{"formula": "AgCu2Ga", "sg": "P4/mmm", "xc": "HSE06 hybrid DFT", "elastic constant C44 [GPa]": 74.50}
{"formula": "TaZr4Ge3", "sg": "I4/mcm", "xc": "PET-OMat-S (machine-learned potential)", "elastic constant C44 [GPa]": 25.05, "Poisson's ratio (Hill average)": 0.333, "longitudinal speed of sound in a polycrystal [km/s]": 4.867, "transverse speed of sound in a polycrystal [km/s]": 2.438, "elastic Debye temperature [K]": 304.8}
{"formula": "CuFe4Hf", "sg": "F-43m", "xc": "r2SCAN meta-GGA", "elastic constant C44 [GPa]": 98.58, "largest spin moment on one atom [μB]": 2.550, "Poisson's ratio (Hill average)": 0.278, "longitudinal speed of sound in a polycrystal [km/s]": 5.199, "transverse speed of sound in a polycrystal [km/s]": 2.885, "elastic Debye temperature [K]": 403.1}
{"formula": "ZnMg5SSe5", "sg": "R3", "xc": "PET-MAD-S 1.6 (machine-learned potential)", "elastic constant C44 [GPa]": 15.89, "Poisson's ratio (Hill average)": 0.341, "longitudinal speed of sound in a polycrystal [km/s]": 4.727, "transverse speed of sound in a polycrystal [km/s]": 2.323, "elastic Debye temperature [K]": 265.2}
{"formula": "Zr2V3Cu", "sg": "R-3m", "xc": "PET-OMat-S (machine-learned potential)", "elastic constant C44 [GPa]": 43.09, "Poisson's ratio (Hill average)": 0.365, "longitudinal speed of sound in a polycrystal [km/s]": 5.079, "transverse speed of sound in a polycrystal [km/s]": 2.341, "elastic Debye temperature [K]": 310.1}
{"formula": "ordered InP0.5As0.5", "sg": "P3m1", "xc": "GFN1-xTB (tight binding)", "elastic constant C44 [GPa]": 14.98, "Poisson's ratio (Hill average)": 0.354, "Vickers hardness (empirical estimate) [GPa]": 2.954, "longitudinal speed of sound in a polycrystal [km/s]": 4.117, "transverse speed of sound in a polycrystal [km/s]": 1.956, "elastic Debye temperature [K]": 217.7}
{"formula": "AgCuHgSiSe4", "sg": "I-4", "xc": "PET-OMAD-S (machine-learned potential)", "elastic constant C44 [GPa]": 26.09, "Poisson's ratio (Hill average)": 0.355, "longitudinal speed of sound in a polycrystal [km/s]": 3.717, "transverse speed of sound in a polycrystal [km/s]": 1.764, "elastic Debye temperature [K]": 206.3}
{"formula": "Sc2PdCu2", "sg": "I4/mmm", "xc": "PET-MAD-S 1.6 (machine-learned potential)", "elastic constant C44 [GPa]": 48.68, "Poisson's ratio (Hill average)": 0.301, "longitudinal speed of sound in a polycrystal [km/s]": 4.880, "transverse speed of sound in a polycrystal [km/s]": 2.604, "elastic Debye temperature [K]": 343.1}
{"formula": "ordered Hf0.5Ti1.5N", "sg": "P4mm", "xc": "PET-OMat-S (machine-learned potential)", "elastic constant C44 [GPa]": 116.8, "Poisson's ratio (Hill average)": 0.239, "longitudinal speed of sound in a polycrystal [km/s]": 6.563, "transverse speed of sound in a polycrystal [km/s]": 3.842, "elastic Debye temperature [K]": 536.8}
{"formula": "FeB2", "sg": "P6/mmm", "case": "on the lattice of TaB2", "xc": "PET-OMat-S (machine-learned potential)", "elastic constant C44 [GPa]": 11.07, "Poisson's ratio (Hill average)": 0.341}
{"formula": "PtCo", "sg": "P-3m1", "xc": "PET-OMat-S (machine-learned potential)", "elastic constant C44 [GPa]": 47.44, "Poisson's ratio (Hill average)": 0.338, "longitudinal speed of sound in a polycrystal [km/s]": 4.507, "transverse speed of sound in a polycrystal [km/s]": 2.230, "elastic Debye temperature [K]": 312.2}
{"formula": "CrCdSi4O10", "sg": "P4/ncc", "xc": "r2SCAN meta-GGA", "elastic constant C44 [GPa]": 18.39, "largest spin moment on one atom [μB]": 3.213, "Poisson's ratio (Hill average)": 0.369, "longitudinal speed of sound in a polycrystal [km/s]": 6.838, "transverse speed of sound in a polycrystal [km/s]": 3.118, "elastic Debye temperature [K]": 448.1}
{"formula": "Ni2TaIn", "sg": "P4/mmm", "xc": "PET-OMat-S (machine-learned potential)", "elastic constant C44 [GPa]": 40.77, "Poisson's ratio (Hill average)": 0.339, "longitudinal speed of sound in a polycrystal [km/s]": 4.348, "transverse speed of sound in a polycrystal [km/s]": 2.147, "elastic Debye temperature [K]": 288.3}
{"formula": "AgMg2CaSi", "sg": "I4mm", "xc": "SevenNet-0 (machine-learned potential)", "elastic constant C44 [GPa]": 16.39, "Poisson's ratio (Hill average)": 0.336, "longitudinal speed of sound in a polycrystal [km/s]": 4.462, "transverse speed of sound in a polycrystal [km/s]": 2.217, "elastic Debye temperature [K]": 261.8}
{"formula": "Cu6AgPt", "sg": "P4/mmm", "xc": "SevenNet-0 (machine-learned potential)", "elastic constant C44 [GPa]": 61.41, "Poisson's ratio (Hill average)": 0.358, "longitudinal speed of sound in a polycrystal [km/s]": 4.211, "transverse speed of sound in a polycrystal [km/s]": 1.979, "elastic Debye temperature [K]": 281.2}
{"formula": "GaNiPdTi", "sg": "F-43m", "xc": "r2SCAN meta-GGA", "elastic constant C44 [GPa]": 69.07, "Poisson's ratio (Hill average)": 0.416}
{"formula": "RhLiSe2", "sg": "P-3m1", "case": "at 4 GPa", "xc": "PET-OMat-S (machine-learned potential)", "elastic constant C44 [GPa]": 40.29, "Poisson's ratio (Hill average)": 0.294, "longitudinal speed of sound in a polycrystal [km/s]": 4.533, "transverse speed of sound in a polycrystal [km/s]": 2.449, "elastic Debye temperature [K]": 316.0}
{"formula": "CuZrSi", "sg": "P6_3/mmc", "xc": "SevenNet-0 (machine-learned potential)", "elastic constant C44 [GPa]": 51.46, "Poisson's ratio (Hill average)": 0.341, "longitudinal speed of sound in a polycrystal [km/s]": 5.398, "transverse speed of sound in a polycrystal [km/s]": 2.650, "elastic Debye temperature [K]": 350.9}
{"formula": "YMoN2", "sg": "R-3m", "xc": "PET-OMAD-S (machine-learned potential)", "elastic constant C44 [GPa]": 175.1, "Poisson's ratio (Hill average)": 0.265, "longitudinal speed of sound in a polycrystal [km/s]": 7.279, "transverse speed of sound in a polycrystal [km/s]": 4.119, "elastic Debye temperature [K]": 604.0}
{"formula": "SrMg2As2O8", "sg": "R-3", "xc": "SevenNet-0 (machine-learned potential)", "elastic constant C44 [GPa]": 30.57, "Poisson's ratio (Hill average)": 0.232, "longitudinal speed of sound in a polycrystal [km/s]": 4.901, "transverse speed of sound in a polycrystal [km/s]": 2.895, "elastic Debye temperature [K]": 407.5}
{"formula": "Zn2TlKAs2", "sg": "P-3m1", "xc": "SevenNet-l3i5 (machine-learned potential)", "elastic constant C44 [GPa]": 8.22, "Poisson's ratio (Hill average)": 0.270, "longitudinal speed of sound in a polycrystal [km/s]": 2.909, "transverse speed of sound in a polycrystal [km/s]": 1.632, "elastic Debye temperature [K]": 182.0}
{"formula": "PdMn2Hf3", "sg": "P4/mmm", "xc": "SevenNet-0 (machine-learned potential)", "elastic constant C44 [GPa]": 31.25, "Poisson's ratio (Hill average)": 0.394, "longitudinal speed of sound in a polycrystal [km/s]": 4.054, "transverse speed of sound in a polycrystal [km/s]": 1.695, "elastic Debye temperature [K]": 223.9}
{"formula": "AlPd3", "sg": "Pm-3m", "case": "on the lattice of Pd3Sn", "xc": "r2SCAN meta-GGA", "elastic constant C44 [GPa]": 54.69, "Poisson's ratio (Hill average)": 0.345, "longitudinal speed of sound in a polycrystal [km/s]": 4.128, "transverse speed of sound in a polycrystal [km/s]": 2.010, "elastic Debye temperature [K]": 266.3}
{"formula": "L12 Ir3Sc", "sg": "Pm-3m", "case": "at 2 GPa", "xc": "HSE06 hybrid DFT", "elastic constant C44 [GPa]": 202.9, "Poisson's ratio (Hill average)": 0.272, "longitudinal speed of sound in a polycrystal [km/s]": 5.251, "transverse speed of sound in a polycrystal [km/s]": 2.937, "elastic Debye temperature [K]": 396.5}
{"formula": "B2 VRu", "sg": "Pm-3m", "case": "started as P4/mmm", "xc": "DFT (PBEsol)", "elastic constant C44 [GPa]": 108.0, "energy relative to the CsCl type structure [meV/atom]": 0.00, "Poisson's ratio (Hill average)": 0.360, "longitudinal speed of sound in a polycrystal [km/s]": 6.360, "transverse speed of sound in a polycrystal [km/s]": 2.970, "elastic Debye temperature [K]": 422.2}
{"formula": "Y4CaSrO8", "sg": "F-43m", "xc": "r2SCAN meta-GGA", "elastic constant C44 [GPa]": 58.44, "Poisson's ratio (Hill average)": 0.333, "longitudinal speed of sound in a polycrystal [km/s]": 6.322, "transverse speed of sound in a polycrystal [km/s]": 3.161, "elastic Debye temperature [K]": 416.3}
{"formula": "SnTi7", "sg": "I4/mmm", "xc": "MACE-MPA-0 (machine-learned potential)", "elastic constant C44 [GPa]": 58.93, "Poisson's ratio (Hill average)": 0.361, "longitudinal speed of sound in a polycrystal [km/s]": 5.193, "transverse speed of sound in a polycrystal [km/s]": 2.421, "elastic Debye temperature [K]": 311.8}
{"formula": "V4C2SnPb", "sg": "P-6m2", "xc": "r2SCAN meta-GGA", "elastic constant C44 [GPa]": 71.52, "Poisson's ratio (Hill average)": 0.280, "longitudinal speed of sound in a polycrystal [km/s]": 5.415, "transverse speed of sound in a polycrystal [km/s]": 2.995, "elastic Debye temperature [K]": 413.3}
{"formula": "SnZn3Ir4", "sg": "I4/mmm", "xc": "SevenNet-0 (machine-learned potential)", "elastic constant C44 [GPa]": 46.62, "Poisson's ratio (Hill average)": 0.433, "longitudinal speed of sound in a polycrystal [km/s]": 4.061, "transverse speed of sound in a polycrystal [km/s]": 1.393, "elastic Debye temperature [K]": 192.1}
{"formula": "ZnSiSe", "sg": "P3m1", "xc": "PET-MAD-S 1.6 (machine-learned potential)", "elastic constant C44 [GPa]": 34.36, "Poisson's ratio (Hill average)": 0.272, "longitudinal speed of sound in a polycrystal [km/s]": 4.633, "transverse speed of sound in a polycrystal [km/s]": 2.593, "elastic Debye temperature [K]": 326.7}
{"formula": "InLaSeTe", "sg": "R3m", "xc": "PET-OMat-S (machine-learned potential)", "elastic constant C44 [GPa]": 16.84, "Poisson's ratio (Hill average)": 0.245, "longitudinal speed of sound in a polycrystal [km/s]": 2.870, "transverse speed of sound in a polycrystal [km/s]": 1.667, "elastic Debye temperature [K]": 168.2}
{"formula": "InSc2Se", "sg": "P6_3/mmc", "xc": "PET-OMat-S (machine-learned potential)", "elastic constant C44 [GPa]": 45.80, "Poisson's ratio (Hill average)": 0.307, "longitudinal speed of sound in a polycrystal [km/s]": 4.530, "transverse speed of sound in a polycrystal [km/s]": 2.391, "elastic Debye temperature [K]": 280.5}